Simulation summary

Within RPBE, S at the Σ19 (116)[1-10] symmetric tilt grain boundary in bcc Mo (one solute atom per 0.61 nm²) (remark: only its sign in r2SCAN was checked against measurements) is found to have a Rice-Wang embrittlement energy per solute atom, signed negative for embrittlers and positive for cohesion enhancers, solute not redistributed after cleavage of -1.18 eV.